formula & space group & method & remark & mixing enthalpy with respect to Fm$\bar{3}$m RbF and Fm$\bar{3}$m RbCl [meV per atom] \\
\hline
Rb2ClF & P4/mmm & LAK & doubtful: the cell and its end members may not have kept one structure & 119.7 \\